formula; symmetry; system; functional; remark; result
gas-phase reaction SnH2Et2 → SnH2Et + Et; -; -; a collision-limit estimate on ωB97M-V//PBE0-D3(BJ); not checked against measurements; "log10 of an upper bound on the high-pressure rate constant in s⁻¹ at 200 °C -9.7; log10 of an upper bound on the high-pressure rate constant in s⁻¹ at 300 °C -4.5; log10 of an upper bound on the high-pressure rate constant in s⁻¹ at 400 °C -0.8"
H at an interstitial site in amorphous Ga-Zn oxide (Ga:Zn = 1:1 at. ratio); -; averaged over sites; DFT-r2SCAN; "a learned potential made the glass; not checked against measurements; some of its traps are shallow in r2SCAN, and may ionise in a larger cell"; energy of a hydroxyl with two nearby trapped electrons relative to the hydride in charge state -1 -0.11 eV
F in place of one Al atom 4.3 Å below the Al/Rh-terminated RhAl(110) surface; -; -; rev-vdW-DF2; this method missed its lab check on pure metals; substitution energy of F for Al (F referenced to gas-phase HF minus ½ H2, Al to solid Al) 4.95 eV
wurtzite AlN; P63mc; B on Al's site, with the pure elements as reservoirs; r²SCAN with HSE06 band edges; not checked against measurements; "energy of defect formation with the Fermi level at the gap centre 2.56 eV; most stable charge state with the Fermi level at midgap 0.00 e"